Formula & Case & Method & Remark & Result \\
\hline
vacancy-compensated Yb-doped Hf$_{0.5}$Zr$_{0.5}$O$_{2}$ (monoclinic, P21/c) with 6.25% Yb on cation sites and 1.56% vacancies on O sites & σ = 0, single SQS configuration, Hf$_{15}$Zr$_{15}$Yb$_{2}$O$_{63}$ & PBEsol & not checked against measurements & energy relative to the polar Pca21 phase -47.8 meV per formula unit \\
clean AlN(10$\bar{1}$0) & O atom (in CH3O; bonded to C, and to Al of the surface) of reacted MeOH (split into CH3O (on Al) and H (on N)), surface concentration Γ = 1.08 nm⁻² & r2SCAN on r2SCAN+rVV10 geometries & other products may be lower & Bader charge of O (ground state) -1.42 e; Bader charge of O (with the core hole, counting its charge) -0.78 e; adsorbate's gain of Bader electrons with the core hole (which overstates the charge transfer) 0.14 \\
N on O's site in amorphous In-Ga-Zn oxide (In:Ga:Zn = 2:1:1) & at an O site originally bonded to Zn at 1.92 Å, Zn at 2.02 Å, In at 2.09 Å, In at 2.15 Å & HISS & a learned potential made the glass; not checked against measurements, and a related check on crystals missed; a single hole may be bound too weakly; one site in one model & transition level below conduction band (+1/0) 1.01 eV; transition level below conduction band (0/-1) 1.60 eV; transition level above valence band (+1/0) 2.14 eV; transition level above valence band (0/-1) 1.55 eV \\
the gas-phase ion-pair formation e⁻ + Si(OtBu) → Si⁻ + OtBu⁺ (rearranged) + e⁻ & - & PBE0-D3(BJ)//ωB97X-D3(BJ) & not checked against measurements & thermochemical threshold energy at 0 K 8.94 eV \\
Hf$_{0.5}$Zr$_{0.5}$O$_{2}$ in the tetragonal P42/nmc phase with 18.8% titanium substitution on the cation sublattice & σ = 0, single SQS configuration, Hf$_{13}$Zr$_{13}$Ti$_{6}$O$_{64}$ & r2SCAN+rVV10 & not checked against measurements; the tetragonal cell is distorted, and is tetragonal only on average & shortest edge of the pseudocubic cell 5.030 Å; middle edge of the pseudocubic cell 5.031 Å; longest edge of the pseudocubic cell 5.238 Å \\
interstitial O in amorphous In-Ga-Zn oxide (In:Ga:Zn = 3:2:1) & at a site where it rests at charge 0 as a peroxide ion, with O bonded to Ga at 1.89 Å, Ga at 2.06 Å, and O bonded to Ga at 2.08 Å, In at 2.15 Å, In at 2.34 Å & r2SCAN & a learned potential made the glass; not checked against measurements, and a related check on crystals missed; the RPA puts such levels lower in energy; one site in one model & transition level below conduction band (0/-2) 0.48 eV \\
H–Ge(100)(2×1) with one Ge–H bond per dimer atom & gain peak (mostly the C-H stretch of CH3 bonded to N; the lower in wavenumber of 2 such) in the infrared difference spectrum (after less before, reacting groups only, field normal to the surface, 20 cm-1 line width) of the step Ge-H* + SiMe3(NMe2) → Ge-NMe2* + SiHMe3, supercell cross-section 1.3 nm² & r2SCAN+rVV10 & not checked against measurements; this method's intensities are noisy on Si and Ge, and weak ones by twofold or more; the product may have lower forms & infrared intensity gained (per cell, as that of one line of the same height) 16 km/mol \\
Al(acac)Cl$_{2}$ fragment (acac = acetylacetonate) on the Al/Ni-terminated NiAl(110) surface & acac: acetylacetonate & optB88-vdW//rev-vdW-DF2 & the same calculation in rev-vdW-DF2 missed its lab check & adsorption energy (negative if bound) -1.13 eV; formation energy (against Al(s), CH4(g), H2O(g), HCl(g) and H2(g)) -0.46 eV \\